Relaxed structures from a DFT study of interstitial C near the interface of amorphous Al2O3 on amorphous InGaZn4O7

They can include metastable forms and reference structures, such as a clean host or a free molecule. Learned potentials proposed many of the starting structures, and made any amorphous part.

A periodic cell (Al52CGa11In11O155Zn44, charge +3, net moment 1 μB), relaxed in HSE06:
274
Lattice="11 0 0 0 11 0 0 0 25.5228" pbc="T T T"
Zn 0.521 1.346 0.079
O 5.633 4.011 0.129
O 8.442 7.681 0.192
Al 10.697 4.615 0.273
Zn 5.096 8.559 0.283
Ga 6.623 0.533 0.422
Zn 2.228 7.022 0.404
In 7.357 5.7 0.464
O 6.973 9.759 0.48
O 3.279 8.914 0.71
Zn 8.629 2.331 1.317
O 3.096 5.628 1.4
O 6.053 7.157 1.447
O 3.972 1.923 1.628
O 10.429 1.594 1.794
O 7.799 4.061 2.021
O 10.985 4.525 2.017
In 7.726 8.582 1.989
O 6.859 1.366 2.054
In 5.726 3.165 2.194
O 1.252 7.619 2.152
Zn 4.514 6.442 2.441
Zn 1.452 5.674 2.567
Zn 2.648 9.021 2.551
O 9.549 9.493 2.799
Zn 10.845 0.052 2.865
Zn 0.286 2.916 3.035
O 8.45 6.675 2.979
Ga 3.064 1.164 3.061
O 1.86 10.739 3.09
Zn 10.935 8.248 3.311
O 4.88 4.712 3.409
C 9.522 6.679 3.575
O 6.96 9.601 3.6
O 2.077 2.591 3.739
O 3.899 7.915 3.656
Zn 6.532 0.775 3.953
In 8.437 4.045 4.032
O 4.562 1.096 4.111
O 6.829 2.788 4.382
O 9.979 5.85 4.359
O 1.933 5.499 4.513
Zn 5.441 8.786 4.521
Ga 8.679 9.908 4.544
O 10.289 0.041 4.803
O 10.215 3.224 4.789
In 3.29 3.886 4.755
Zn 5.759 5.575 4.954
O 0.861 8.345 4.994
Zn 2.603 7.381 5.078
O 8.96 8.269 5.407
Zn 0.961 10.28 5.432
O 7.77 0.225 5.495
O 7.654 5.201 5.6
In 0.409 4.67 5.749
O 6.109 7.308 5.7
Zn 4.221 0.43 5.847
Zn 9.423 1.38 6.079
O 4.687 4.411 6.135
O 5.102 9.751 6.131
Ga 7.827 6.986 6.217
O 2.403 0.168 6.311
In 6.466 3.127 6.422
O 1.89 3.537 6.681
In 10.603 7.955 6.737
O 3.174 7.758 6.886
Zn 6.62 10.741 7.001
O 5.415 1.396 7.113
Zn 1.565 1.62 7.148
O 8.22 2.367 7.29
O 0.392 6.083 7.286
Zn 5.179 8.233 7.413
O 0.609 9.54 7.467
O 10.731 1.471 7.633
Zn 2.631 9.549 7.612
O 8.794 7.2 7.793
Zn 4.658 5.067 8.019
Zn 2.259 6.732 8.215
O 6.177 3.95 8.37
O 6.653 9.507 8.474
Zn 9.728 2.86 8.623
Ga 1.97 3.802 8.578
O 5.562 6.705 8.575
Zn 4.254 1.163 8.675
Zn 0.016 10.87 8.745
O 2.564 2.1 8.939
Zn 7.037 2.302 8.956
Zn 10.168 5.728 8.994
O 3.817 10.272 8.956
O 3.058 5.147 9.09
Zn 7.151 5.509 9.162
O 0.361 4.022 9.388
O 8.751 4.47 9.374
In 8.244 8.581 9.443
O 2.185 7.836 9.736
O 9.503 10.177 9.739
O 5.707 1.334 10.028
O 8.604 2.041 10.169
Zn 5.643 10.218 10.172
O 10.375 7.146 10.267
O 1.159 10.977 10.32
Zn 5.441 7.24 10.441
O 7.465 7.012 10.524
In 2.81 9.597 10.757
Ga 8.57 0.371 10.906
Ga 1.03 7.282 11.038
In 2.147 1.68 11.059
Ga 8.436 3.664 11.201
O 6.604 3.915 11.344
O 4.706 8.809 11.267
O 7.274 10.16 11.263
Ga 5.402 2.486 11.434
Zn 0.403 4.398 11.394
Zn 3.432 5.082 11.379
O 3.696 3.174 11.461
Zn 10.781 10.002 11.504
O 3.514 0.303 11.82
Zn 8.97 6.913 11.819
O 9.611 4.935 11.874
O 1.677 5.794 12.004
O 4.92 6.123 11.996
O 0.695 2.658 12.149
O 1.197 8.799 12.056
O 9.735 0.409 12.292
O 9.434 8.638 12.65
Zn 6.466 5.304 12.815
O 8.443 2.642 12.91
Zn 4.736 7.837 13.038
O 5.653 1.611 13.127
Zn 7.78 9.559 13.065
Ga 10.181 1.998 13.192
Al 4.138 0.53 13.428
O 8.005 6.229 13.633
Zn 0.028 8.564 13.737
Zn 9.671 5.272 13.85
O 2.994 7.541 13.883
Ga 7.103 2.417 14.141
Zn 4.308 3.27 14.129
Al 1.999 6.088 14.076
O 6.359 8.327 14.101
Zn 1.571 2.693 14.182
O 2.709 4.441 14.208
O 0.215 6.651 14.236
O 3.201 1.68 14.251
O 6.173 4.062 14.343
O 4.236 9.98 14.332
O 0.249 1.228 14.411
O 10.507 3.688 14.406
O 7.216 10.655 14.585
O 1.246 9.627 14.856
Al 7.573 7.317 14.993
Al 2.861 8.926 14.953
Al 5.802 9.771 15.246
Al 0.372 0.001 15.575
O 7.806 1.89 15.764
O 9.067 7.81 15.833
O 9.712 10.413 15.935
Al 8.132 0.183 15.969
O 4.334 5.692 15.985
O 1.81 6.015 15.99
Al 10.745 3.761 16.125
Al 5.884 4.778 16.07
Al 0.165 6.708 16.068
O 4.581 3.251 16.166
Al 2.949 4.447 16.154
O 6.812 6.371 16.235
O 1.485 3.266 16.259
O 5.335 0.166 16.53
O 10.084 5.404 16.567
O 3.197 8.407 16.587
O 6.416 8.91 16.674
O 7.383 4.149 16.977
Al 9.73 8.966 16.959
O 0.873 0.554 17.083
Al 4.834 1.781 17.106
O 0.327 8.19 17.067
O 9.839 2.857 17.254
Al 3.51 6.509 17.384
Al 1.598 2.011 17.54
Al 7.95 2.526 17.529
Al 8.53 5.367 17.528
O 7.741 0.041 17.713
Al 6.424 7.469 17.783
Al 1.921 8.648 17.814
O 3.271 1.541 17.912
O 3.066 4.745 17.921
Al 6.094 10.254 17.944
O 6.158 2.334 18.198
O 5.023 6.567 18.404
O 7.781 6.609 18.557
O 2.422 7.2 18.609
O 9.468 9.442 18.65
O 2.219 10.039 18.805
O 1.078 2.961 18.93
O 5.975 8.835 19.04
O 8.763 1.916 19.109
Al 10.176 3.081 19.099
O 9.165 4.588 19.081
Al 8.941 0.155 19.22
Al 3.323 0.344 19.204
O 5.079 0.134 19.274
Al 2.496 4.202 19.466
Al 5.737 3.111 19.701
O 6.443 4.703 20.046
Al 5.178 5.938 20.038
Al 10.004 8.514 20.03
O 3.937 3.122 20.071
O 1.129 5.316 20.054
Al 8.179 5.638 20.125
O 0.727 8.427 20.114
O 10.671 0.266 20.228
Al 2.016 6.977 20.305
Al 1.182 10.164 20.362
O 9.341 7.009 20.45
Al 5.021 8.666 20.517
O 7.749 10.801 20.536
O 3.562 5.592 20.614
O 2.446 0.45 20.74
Al 6.094 0.347 20.781
O 10.504 3.044 20.95
O 3.304 8.355 20.949
O 5.888 2.059 21.121
O 5.841 7.18 21.131
Al 0.556 4.376 21.39
Al 10.745 1.431 21.634
O 9.538 9.199 21.631
O 5.296 10.007 21.618
Al 4.231 2.621 21.789
O 2.17 3.773 22.012
O 8.381 5.555 21.997
O 1.824 6.673 22.114
Al 9.034 7.292 22.161
Al 8.381 10.476 22.197
O 0.964 10.09 22.292
Al 2.347 0.328 22.52
O 9.249 1.093 22.509
Al 3.271 5.346 22.456
O 3.943 1.159 22.749
Al 2.974 8.081 22.712
O 4.681 4.063 22.772
O 1.068 1.614 22.912
O 10.795 4.857 22.939
O 6.841 0.31 23.003
Al 5.952 7.232 22.974
O 7.628 7.93 22.955
O 4.2 6.83 23.115
O 7.574 3.378 23.34
Al 8.984 4.577 23.285
O 10.427 7.522 23.301
Al 10.614 9.372 23.252
Al 5.05 10.6 23.327
O 3.248 9.864 23.446
Al 7.907 1.657 23.491
Al 0.863 6.362 23.628
Al 1.645 3.272 23.724
Al 6.045 4.203 23.864
O 8.948 9.913 23.877
O 5.746 8.854 24.027
O 2.269 5.103 24.056
O 6.496 5.875 24.063
O 1.964 7.871 24.22
Al 7.636 8.888 24.471
O 3.018 2.772 24.739
Al 2.124 9.591 24.95
O 5.029 0.442 25.035
O 0.354 3.175 25.018
O 0.293 9.574 24.982
O 9.06 4.778 25.079
O 8.009 1.503 25.224
O 0.344 6.207 25.409
O 2.152 0.332 25.499
Al 3.59 1.356 25.507
Zn 3.584 4.438 25.487
Zn 10.36 7.9 25.456

A periodic cell (Al52CGa11In11O155Zn44, charge +2), relaxed in HSE06:
274
Lattice="11 0 0 0 11 0 0 0 25.5228" pbc="T T T"
Zn 10.415 7.893 0.006
Zn 0.543 1.351 0.115
O 5.62 3.986 0.13
O 8.485 7.654 0.21
Al 10.714 4.599 0.279
Zn 5.141 8.568 0.315
Zn 2.276 7.033 0.404
Ga 6.646 0.487 0.451
In 7.382 5.676 0.496
O 6.997 9.711 0.519
O 3.319 8.936 0.704
Zn 8.624 2.314 1.333
O 3.098 5.622 1.402
O 6.058 7.13 1.443
O 3.97 1.932 1.627
O 10.434 1.586 1.79
O 7.78 4.037 1.992
O 10.997 4.507 2.018
In 7.763 8.498 2.047
O 6.859 1.352 2.061
O 1.272 7.675 2.08
In 5.729 3.16 2.227
Zn 4.513 6.445 2.446
Zn 1.418 5.722 2.539
Zn 2.638 9.037 2.544
Zn 10.831 0.019 2.847
O 9.538 9.52 2.796
Ga 3.062 1.184 3.067
Zn 0.243 2.904 3.072
O 8.398 6.589 3.059
O 1.865 10.756 3.102
Zn 10.87 8.1 3.284
O 4.858 4.723 3.425
C 9.56 6.671 3.566
O 3.9 7.929 3.649
O 6.958 9.594 3.599
O 2.062 2.6 3.743
Zn 6.542 0.79 3.956
In 8.395 4.155 4.032
O 4.569 1.11 4.101
O 6.814 2.831 4.36
O 9.832 5.754 4.43
O 1.903 5.537 4.486
Zn 5.44 8.81 4.515
Ga 8.69 9.926 4.534
O 10.299 0.059 4.8
O 10.157 3.18 4.799
In 3.245 3.923 4.755
Zn 5.706 5.605 4.98
O 0.87 8.378 4.958
Zn 2.593 7.407 5.065
Zn 1.002 10.302 5.338
O 7.771 0.261 5.467
O 8.905 8.347 5.513
In 0.337 4.724 5.686
O 7.549 5.168 5.717
O 6.097 7.336 5.701
Zn 4.225 0.467 5.843
Zn 9.429 1.452 6.017
O 5.089 9.778 6.13
O 4.634 4.424 6.151
Ga 7.814 6.979 6.225
O 2.398 0.199 6.29
In 6.467 3.181 6.415
O 1.817 3.575 6.651
In 10.61 7.986 6.689
O 3.17 7.771 6.88
Zn 6.63 10.762 6.972
O 5.421 1.425 7.109
Zn 1.524 1.647 7.098
O 8.199 2.371 7.29
O 0.389 6.115 7.274
Zn 5.169 8.246 7.393
O 0.627 9.531 7.483
O 10.71 1.483 7.628
Zn 2.632 9.578 7.576
O 8.785 7.157 7.816
Zn 4.637 5.08 8.029
Zn 2.226 6.758 8.201
O 6.149 3.959 8.393
Ga 1.932 3.825 8.538
O 6.653 9.534 8.463
Zn 4.236 1.185 8.649
Zn 9.7 2.87 8.605
O 5.552 6.722 8.569
Zn -0.001 10.876 8.716
O 2.546 2.126 8.908
Zn 7.011 2.292 8.932
O 3.806 10.291 8.945
Zn 10.147 5.752 8.959
O 3.027 5.157 9.089
Zn 7.149 5.529 9.125
O 0.339 4.037 9.382
O 8.737 4.481 9.38
In 8.239 8.578 9.401
O 9.495 10.171 9.738
O 2.22 7.811 9.764
O 5.68 1.34 10.022
O 8.582 2.044 10.163
Zn 5.641 10.232 10.153
O 10.387 7.132 10.28
O 1.149 10.983 10.3
Zn 5.437 7.258 10.432
O 7.459 7.031 10.518
In 2.803 9.608 10.737
Ga 8.563 0.375 10.898
In 2.134 1.692 11.022
Ga 1.039 7.277 11.045
Ga 8.421 3.67 11.185
Zn 3.425 5.091 11.324
O 4.703 8.827 11.264
O 7.252 10.194 11.277
Ga 5.389 2.488 11.429
O 6.592 3.91 11.366
Zn 0.387 4.405 11.374
O 3.684 3.179 11.461
Zn 10.774 9.997 11.476
O 3.481 0.312 11.828
Zn 8.968 6.918 11.802
O 9.597 4.932 11.877
O 1.676 5.787 12.02
O 4.908 6.129 11.983
O 0.696 2.666 12.144
O 1.19 8.806 12.052
O 9.742 0.412 12.276
O 9.422 8.639 12.654
Zn 6.453 5.311 12.81
O 8.444 2.64 12.91
Zn 4.725 7.844 13.023
O 5.638 1.617 13.131
Zn 7.765 9.559 13.055
Ga 10.182 1.998 13.177
Al 4.12 0.533 13.428
O 7.996 6.232 13.634
Zn 0.024 8.57 13.726
Zn 9.663 5.274 13.842
O 2.99 7.539 13.882
Ga 7.101 2.419 14.136
Zn 4.309 3.265 14.127
Al 1.995 6.081 14.055
O 6.347 8.325 14.103
Zn 1.571 2.696 14.165
O 2.714 4.437 14.214
O 0.212 6.657 14.233
O 3.197 1.676 14.278
O 6.174 4.064 14.345
O 4.229 9.982 14.335
O 0.239 1.236 14.412
O 10.514 3.699 14.405
O 7.213 10.648 14.59
O 1.243 9.628 14.854
Al 7.567 7.318 14.992
Al 2.857 8.923 14.952
Al 5.796 9.769 15.249
Al 0.373 0.004 15.57
O 7.803 1.886 15.764
O 9.056 7.815 15.838
O 9.714 10.415 15.94
Al 8.131 0.179 15.97
O 4.337 5.691 15.991
O 1.81 6.009 15.983
Al 10.753 3.764 16.122
Al 5.887 4.776 16.07
Al 0.171 6.708 16.062
O 4.588 3.251 16.171
Al 2.948 4.449 16.15
O 6.81 6.371 16.236
O 1.49 3.263 16.26
O 5.337 0.162 16.538
O 10.091 5.407 16.572
O 3.194 8.404 16.586
O 6.405 8.905 16.678
O 7.39 4.15 16.977
Al 9.732 8.966 16.961
O 0.882 0.553 17.078
Al 4.84 1.779 17.106
O 0.329 8.187 17.065
O 9.844 2.861 17.251
Al 3.517 6.503 17.392
Al 1.609 2.008 17.537
Al 7.958 2.526 17.526
Al 8.54 5.362 17.533
O 7.746 0.028 17.715
Al 6.43 7.463 17.785
Al 1.922 8.643 17.817
O 3.28 1.533 17.917
O 3.066 4.741 17.922
Al 6.098 10.248 17.952
O 6.168 2.33 18.196
O 5.029 6.562 18.412
O 7.788 6.604 18.56
O 2.426 7.196 18.612
O 9.477 9.436 18.655
O 2.224 10.034 18.807
O 1.087 2.954 18.928
O 5.988 8.826 19.047
O 8.774 1.907 19.101
Al 10.186 3.075 19.1
O 9.173 4.582 19.085
Al 8.947 0.147 19.224
Al 3.335 0.336 19.21
O 5.092 0.127 19.288
Al 2.507 4.197 19.472
Al 5.747 3.103 19.701
O 6.455 4.696 20.043
Al 5.191 5.931 20.047
Al 10.012 8.511 20.04
O 3.949 3.115 20.07
O 1.137 5.309 20.058
Al 8.188 5.632 20.132
O 0.735 8.421 20.116
O 10.679 0.259 20.231
Al 2.027 6.97 20.311
Al 1.19 10.157 20.372
O 9.348 7.004 20.456
Al 5.039 8.653 20.527
O 7.763 10.793 20.542
O 3.573 5.584 20.614
O 2.458 0.438 20.744
Al 6.109 0.34 20.806
O 10.515 3.033 20.947
O 3.32 8.344 20.949
O 5.902 2.057 21.12
O 5.863 7.169 21.141
Al 0.567 4.366 21.394
Al 10.755 1.422 21.64
O 9.549 9.191 21.639
O 5.31 9.99 21.627
Al 4.246 2.615 21.794
O 2.185 3.764 22.005
O 8.396 5.539 21.998
O 1.84 6.666 22.118
Al 9.055 7.277 22.174
Al 8.395 10.467 22.209
O 0.973 10.082 22.297
Al 2.362 0.32 22.527
O 9.261 1.086 22.518
Al 3.287 5.337 22.462
O 3.963 1.148 22.745
Al 2.992 8.072 22.717
O 4.701 4.06 22.766
O 1.085 1.61 22.901
O 10.805 4.847 22.937
O 6.85 0.308 22.986
Al 5.974 7.22 22.995
O 7.653 7.906 22.978
O 4.22 6.822 23.114
Al 8.992 4.566 23.295
O 10.449 7.512 23.303
Al 10.628 9.355 23.272
Al 5.071 10.579 23.341
O 7.582 3.364 23.353
O 3.265 9.856 23.443
Al 7.917 1.644 23.508
Al 0.877 6.352 23.637
Al 1.664 3.263 23.724
Al 6.05 4.191 23.885
O 8.958 9.903 23.887
O 5.771 8.847 24.037
O 2.287 5.091 24.05
O 6.515 5.859 24.081
O 1.986 7.865 24.222
Al 7.671 8.856 24.506
O 3.043 2.759 24.724
O 5.053 0.426 25.043
O 0.379 3.167 25.015
O 0.316 9.563 24.988
Al 2.149 9.588 24.957
O 9.08 4.759 25.081
O 8.018 1.467 25.234
O 0.366 6.187 25.409
O 2.169 0.334 25.487
Al 3.615 1.35 25.508
Zn 3.59 4.419 25.508

A periodic cell (Al52CGa11In11O155Zn44, charge +2), relaxed in HSE06:
274
Lattice="11 0 0 0 11 0 0 0 25.5228" pbc="T T T"
Zn 0.534 1.354 0.115
O 5.526 3.926 0.071
O 8.464 7.696 0.144
Al 10.736 4.59 0.265
Zn 5.137 8.565 0.337
Ga 6.62 0.5 0.442
Zn 2.242 7.028 0.42
In 7.444 5.713 0.503
O 6.983 9.729 0.508
O 3.298 8.912 0.715
Zn 8.605 2.331 1.296
O 3.128 5.632 1.391
O 6.112 7.143 1.494
O 3.94 1.914 1.619
O 10.413 1.583 1.796
O 7.675 4.01 1.89
O 0.089 4.459 1.985
In 7.807 8.534 2.007
O 6.834 1.353 2.057
In 5.685 3.168 2.128
O 1.219 7.627 2.13
Zn 4.539 6.433 2.457
Zn 1.475 5.686 2.563
O 8.967 6.665 2.567
Zn 2.604 8.998 2.555
Zn 10.822 0.005 2.83
O 9.593 9.449 2.835
Ga 3.067 1.166 3.074
Zn 0.265 2.889 3.087
O 1.857 10.74 3.12
O 4.896 4.703 3.428
Zn 10.866 8.069 3.397
C 9.334 5.894 3.489
O 3.918 7.932 3.641
O 7.004 9.574 3.59
O 2.084 2.582 3.77
Zn 6.55 0.799 3.954
In 8.383 4.057 4.008
O 4.578 1.082 4.098
O 10.317 6.247 4.231
O 6.844 2.795 4.408
O 1.994 5.536 4.501
Zn 5.465 8.805 4.5
Ga 8.702 9.92 4.549
O 10.306 0.074 4.796
O 10.215 3.242 4.818
In 3.287 3.9 4.775
Zn 5.772 5.577 4.984
O 0.933 8.418 5.001
Zn 2.641 7.408 5.082
Zn 1.053 10.348 5.279
O 7.781 0.248 5.476
O 8.958 8.318 5.467
In 0.366 4.786 5.668
O 7.64 5.183 5.744
O 6.138 7.328 5.678
Zn 4.248 0.46 5.849
Zn 9.446 1.431 6.05
O 5.118 9.77 6.118
O 4.686 4.419 6.158
Ga 7.853 6.992 6.237
O 2.416 0.218 6.293
In 6.501 3.177 6.449
O 1.837 3.601 6.651
In 10.64 8.023 6.707
O 3.204 7.781 6.897
Zn 6.641 10.763 6.984
O 5.435 1.422 7.117
Zn 1.54 1.674 7.086
O 8.221 2.35 7.316
O 0.411 6.142 7.276
Zn 5.194 8.243 7.387
O 0.652 9.547 7.527
O 10.733 1.497 7.637
Zn 2.641 9.591 7.577
O 8.822 7.21 7.822
Zn 4.659 5.079 8.034
Zn 2.249 6.772 8.212
O 6.165 3.951 8.417
Ga 1.946 3.839 8.537
O 6.662 9.534 8.47
Zn 9.723 2.886 8.614
O 5.578 6.721 8.566
Zn 4.244 1.195 8.654
Zn 0.02 10.899 8.736
O 2.558 2.14 8.914
O 3.816 10.302 8.947
Zn 7.032 2.284 8.955
Zn 10.162 5.773 8.958
O 3.049 5.164 9.094
Zn 7.159 5.528 9.143
O 0.355 4.056 9.385
O 8.756 4.495 9.38
In 8.255 8.596 9.421
O 9.51 10.191 9.749
O 2.242 7.81 9.783
O 5.69 1.343 10.031
O 8.605 2.056 10.177
Zn 5.648 10.239 10.156
O 10.399 7.144 10.29
O 1.162 10.999 10.32
Zn 5.449 7.269 10.428
O 7.471 7.039 10.523
In 2.812 9.618 10.739
Ga 8.575 0.386 10.912
In 2.151 1.707 11.03
Ga 1.05 7.286 11.057
Ga 8.434 3.681 11.193
Zn 3.433 5.104 11.314
O 4.714 8.834 11.264
O 7.265 10.196 11.276
Ga 5.4 2.496 11.433
O 6.605 3.919 11.364
Zn 0.398 4.413 11.378
O 3.698 3.192 11.472
Zn 10.787 10.012 11.49
O 3.501 0.322 11.825
Zn 8.979 6.924 11.807
O 9.61 4.941 11.881
O 1.686 5.792 12.027
O 4.917 6.137 11.976
O 0.703 2.674 12.148
O 1.2 8.816 12.061
O 9.746 0.418 12.295
O 9.428 8.645 12.658
Zn 6.458 5.319 12.809
O 8.45 2.651 12.915
Zn 4.728 7.847 13.02
O 5.649 1.621 13.132
Zn 7.769 9.559 13.058
Ga 10.189 2.01 13.185
Al 4.132 0.536 13.428
O 8 6.235 13.634
Zn 0.027 8.574 13.731
Zn 9.667 5.28 13.847
O 2.994 7.541 13.881
Ga 7.106 2.427 14.137
Zn 4.312 3.271 14.12
Al 2 6.082 14.054
O 6.348 8.325 14.102
Zn 1.581 2.696 14.168
O 2.716 4.438 14.216
O 0.216 6.659 14.234
O 3.207 1.678 14.276
O 6.176 4.07 14.342
O 4.233 9.983 14.331
O 0.249 1.242 14.417
O 10.515 3.703 14.405
O 7.212 10.645 14.591
Al 2.86 8.926 14.949
O 1.246 9.633 14.857
Al 7.566 7.319 14.992
Al 5.796 9.767 15.249
Al 0.374 0.008 15.573
O 7.804 1.885 15.763
O 9.054 7.817 15.836
O 9.716 10.417 15.936
Al 8.132 0.179 15.967
O 4.338 5.692 15.988
O 1.813 6.009 15.983
Al 10.755 3.766 16.122
Al 2.951 4.447 16.15
Al 5.887 4.776 16.068
Al 0.176 6.706 16.062
O 4.59 3.251 16.167
O 6.815 6.369 16.238
O 1.491 3.264 16.26
O 5.335 0.159 16.535
O 10.09 5.409 16.57
O 3.197 8.405 16.582
O 6.399 8.901 16.678
O 7.388 4.149 16.973
Al 9.732 8.966 16.956
O 0.875 0.556 17.083
Al 4.839 1.778 17.101
O 0.329 8.188 17.06
O 9.842 2.862 17.246
Al 3.515 6.501 17.387
Al 1.607 2.009 17.538
Al 7.956 2.527 17.522
Al 8.534 5.366 17.528
O 7.743 0.021 17.71
Al 6.426 7.462 17.786
Al 1.922 8.642 17.809
O 3.279 1.531 17.911
O 3.068 4.738 17.921
Al 6.094 10.246 17.951
O 6.167 2.326 18.19
O 5.026 6.559 18.409
O 7.784 6.604 18.561
O 2.425 7.196 18.605
O 9.473 9.43 18.649
O 2.221 10.032 18.799
O 1.084 2.956 18.928
O 5.982 8.824 19.047
O 8.771 1.903 19.093
Al 10.181 3.075 19.091
O 9.165 4.58 19.079
Al 8.942 0.142 19.216
Al 3.332 0.332 19.204
O 5.088 0.125 19.285
Al 2.506 4.198 19.472
Al 5.745 3.096 19.696
O 6.45 4.689 20.038
O 1.128 5.316 20.042
Al 5.184 5.923 20.042
Al 10.007 8.501 20.031
O 3.947 3.109 20.064
Al 8.181 5.628 20.129
O 0.73 8.417 20.104
O 10.672 0.257 20.223
Al 2.019 6.971 20.302
Al 1.183 10.153 20.362
O 9.348 6.993 20.454
Al 5.032 8.643 20.525
O 7.754 10.789 20.53
O 3.562 5.578 20.603
O 2.452 0.431 20.735
Al 6.101 0.332 20.807
O 10.502 3.038 20.936
O 3.312 8.339 20.946
O 5.901 2.051 21.117
O 5.849 7.157 21.139
Al 0.553 4.374 21.375
Al 10.74 1.426 21.624
O 9.543 9.187 21.626
O 5.299 9.981 21.625
Al 4.245 2.61 21.786
O 2.168 3.763 21.983
O 8.375 5.543 22
O 1.831 6.665 22.109
Al 9.039 7.28 22.167
Al 8.391 10.468 22.193
O 0.968 10.069 22.288
Al 3.275 5.33 22.449
Al 2.351 0.312 22.515
O 9.243 1.095 22.497
O 3.952 1.143 22.736
O 4.691 4.062 22.749
Al 2.984 8.066 22.714
O 1.072 1.6 22.876
O 10.795 4.851 22.919
O 7.629 7.925 22.948
O 6.837 0.301 22.977
Al 5.963 7.212 22.998
O 4.209 6.81 23.109
Al 8.987 4.566 23.29
O 10.436 7.509 23.294
Al 10.62 9.351 23.263
Al 5.054 10.574 23.336
O 7.572 3.37 23.354
O 3.253 9.852 23.443
Al 7.899 1.646 23.492
Al 0.868 6.352 23.625
Al 1.636 3.247 23.694
Al 6.033 4.195 23.884
O 8.952 9.914 23.867
O 2.266 5.078 24.033
O 5.752 8.838 24.046
O 6.509 5.862 24.11
O 1.981 7.855 24.221
Al 7.649 8.88 24.475
O 2.991 2.741 24.714
O 5.029 0.421 25.036
O 0.34 3.146 24.976
O 0.304 9.549 24.984
Al 2.137 9.575 24.955
O 9.1 4.768 25.073
O 8.001 1.457 25.218
O 0.367 6.187 25.4
O 2.149 0.317 25.496
Al 3.588 1.344 25.496
Zn 3.556 4.42 25.47
Zn 10.397 7.88 25.517
